First-principles data

Formula & Case & Functional & Remark & Initial-state O 1s binding-energy shift (relative to its element's mean in the defect-free film) [eV] & Initial-state O 1s binding-energy shift (relative to the same atom without the defect) [eV] \\
\hline
amorphous oxide with a metal composition of In:Ga:Zn = 4:1:1 & O atom (bonded to 1 In, 1 Ga and 2 Zn; 3.11 Å from the defect) at an O vacancy (charge +2; the missing O was bonded to 2 In, 1 Ga and 1 Zn; nearest metals Zn at 2.2 Å, Ga at 2.3 Å, In at 2.5 Å, In at 2.5 Å and Ga at 3.2 Å) & r2SCAN & not checked against measurements; a learned potential made the glass; includes a lasting rearrangement of the glass; without the cell's charged background, about 0.2 eV higher per unit of positive charge; with the core hole its sign may differ & -0.03 & -0.17 \\